Computed values

crystal  space group  functional  density of states within about 0.4 eV of the Fermi energy [states/eV per atom]  largest local spin magnetic moment μ_spin [Bohr magnetons]  largest absolute orbital contribution to an atom's magnetic moment [Bohr magnetons]
TaMnFe2Co4As4  Pm  PBEsol+SOC  0.806  3.186  0.084